Computed values

## beta-KBH4(001) slab, 9.8 Å film
r2SCAN results
surface energy γ: 0.14 J m⁻²

## orthorhombic TiNb3Ga2(100) slab in Cmmm, 10.7 Å film
r2SCAN results
remark: doubtful: it includes the strain energy of another functional's geometry
surface energy γ: 2.16 J m⁻²

## cubic Cs2CeCl6(111) slab in Fm-3m, 6.1 Å film
r2SCAN results
surface energy γ: 0.07 J m⁻²

## tetragonal Sc5Ni4Zn(110) slab in P4/mmm, 8.9 Å film
SevenNet-0 (machine-learned potential) results
surface energy γ: 1.11 J m⁻²

## NaCl-type NdP(001) slab, 5.8 Å film
BLYP+U results
remark: doubtful: it includes the strain energy of another functional's geometry
surface energy γ: 1.04 J m⁻²

## tetragonal Pd4Cu5(110) slab in I4/mmm, 17.0 Å film
BEEF-vdW results
remark: doubtful: it includes the strain energy of another functional's geometry
surface energy γ: 1.38 J m⁻²

## SrRhCoAs2 in I-4m2, (100) surface, 3.9 Å film
r2SCAN results
remark: doubtful: it includes the strain energy of another functional's geometry
surface energy γ: 0.97 J m⁻²

## tetragonal Ta2WCu(110) slab in P4/mmm, 11.5 Å film
r²SCAN+SOC results
surface energy γ: 2.66 J m⁻²

## rhombohedral Hf2Ta2C3(11-20) slab in R3m, 8.0 Å film
BEEF-vdW results
remark: doubtful: it includes the strain energy of another functional's geometry
surface energy γ: 3.21 J m⁻²

## cubic NpTe(110) slab in Pm-3m, 10.4 Å film
r2SCAN results
remark: doubtful: it includes the strain energy of another functional's geometry
surface energy γ: 0.35 J m⁻²

## tetragonal Be2SnSiP4(100) slab in I-4, 10.5 Å film
LDA results
remark: doubtful: it includes the strain energy of another functional's geometry
surface energy γ: 1.33 J m⁻²

## tetragonal YRe4Si2(001) slab in P4_2/mnm, 8.2 Å film
r2SCAN results
surface energy γ: 2.95 J m⁻²

## monoclinic MgCdZn4O6(100) slab in C2/m, 6.5 Å film
MACE-MPA-0 (machine-learned potential) results
surface energy γ: 0.79 J m⁻²

## tetragonal Mg2Sn5(101) slab in P4/mbm, 7.7 Å film
LDA results
remark: doubtful: it includes the strain energy of another functional's geometry
surface energy γ: 0.68 J m⁻²

## monoclinic Ti3Cu2Al4(010) slab in C2/m, 4.2 Å film
PBEsol results
surface energy γ: 1.78 J m⁻²

## tetragonal Rh2CuAl3(101) slab in P4/mmm, 11.2 Å film
HSE06 results
remark: doubtful: it includes the strain energy of another functional's geometry
surface energy γ: 2.36 J m⁻²

## BaSr in P-3m1, (10-10) surface, 3.7 Å film
WC results
remark: doubtful: it includes the strain energy of another functional's geometry
surface energy γ: 0.39 J m⁻²

## monoclinic Co2V2O7(010) slab in C2/m, 4.2 Å film
r2SCAN results
surface energy γ: 0.75 J m⁻²

## orthorhombic GeSiCSn(010) slab in Pmm2, 16.9 Å film
r²SCAN+D3(BJ) results
surface energy γ: 1.32 J m⁻²

## orthorhombic La3NiSi3(010) slab in Imm2, 10.8 Å film
HSE06 results
remark: doubtful: it includes the strain energy of another functional's geometry
surface energy γ: 1.43 J m⁻²

## orthorhombic Ag2GeS2Se(110) slab in Cmc2_1, 18.0 Å film
r²SCAN+SOC results
remark: doubtful: it includes the strain energy of another functional's geometry
surface energy γ: 0.29 J m⁻²

## tetragonal YScSn(101) slab in P4/nmm, 7.7 Å film
r²SCAN+rVV10 results
remark: doubtful: it includes the strain energy of another functional's geometry
surface energy γ: 1.59 J m⁻²

## rock-salt KBr(001) slab in Fm-3m, 19.7 Å film
r2SCAN results
surface energy γ: 0.13 J m⁻²

## tetragonal Ta2NbRu2Cu(110) slab in P4mm, 8.5 Å film
PBEsol results
surface energy γ: 2.34 J m⁻²